Simulation summary

* bare Ru(0001), RuO4 adsorbed on a full inhibitor layer of acetylacetone (enol) (bound by Hacac → C5H7O2* + ½ H2; 2.5 per nm²), less one molecule per cell,, 1.57 nm² cell: transition-state theory on r2SCAN+rVV10 (remark: not checked against measurements; with estimated vibrations) Arrhenius E_des for intact molecular desorption at 250 °C 4.52 eV, log10 of the pre-exponential factor for molecular desorption in s⁻¹ at 250 °C 17.7, log10(k_des/s⁻¹) for molecular desorption at 150 °C -36.1, log10(k_des/s⁻¹) for molecular desorption at 250 °C -25.8, log10(k_des/s⁻¹) for molecular desorption at 350 °C -18.8
* bare W(110) surface, trimethylaluminium adsorbed on a full inhibitor layer of (dimethylamino)trimethylsilane (bound by SiMe3(NMe2) → SiC5H14N* + ½ H2; 2.0 per nm²), 1.48 nm² cell: transition-state theory on rev-vdW-DF2//r2SCAN+rVV10 (remark: not checked against measurements; with estimated vibrations) Arrhenius E_des for intact molecular desorption at 250 °C 0.32 eV, log10(k_des/s⁻¹) for molecular desorption at 150 °C 12.0, log10(k_des/s⁻¹) for molecular desorption at 250 °C 12.8
* amorphous TiO2 with 4.1 OH per nm², (ethylcyclopentadienyl)(pyrrolyl)ruthenium adsorbed, 1.46 nm² cell: transition-state theory on optB88-vdW//r2SCAN+rVV10 (remark: not checked against measurements; one patch of a glass that a learned potential made) Arrhenius E_des for intact molecular desorption at 250 °C 1.72 eV, log10(k_des/s⁻¹) for molecular desorption at 150 °C -1.6, log10(k_des/s⁻¹) for molecular desorption at 250 °C 2.3, log10(k_des/s⁻¹) for molecular desorption at 350 °C 5.0, log10(k_des/s⁻¹) for molecular desorption at 450 °C 6.9
* bare TiN(100), tricarbonyl(trimethylenemethane)ruthenium adsorbed on a full inhibitor layer of 1,2,4-triazole (bound by triazole → C2H2N3* + ½ H2; 5.6 per nm²), less one molecule per cell,, 1.78 nm² cell: transition-state theory on rev-vdW-DF2//r2SCAN+rVV10 (remark: not checked against measurements; with estimated vibrations) Arrhenius E_des for intact molecular desorption at 250 °C 0.60 eV, log10(k_des/s⁻¹) for molecular desorption at 150 °C 10.3, log10(k_des/s⁻¹) for molecular desorption at 250 °C 11.7, log10(k_des/s⁻¹) for molecular desorption at 350 °C 12.7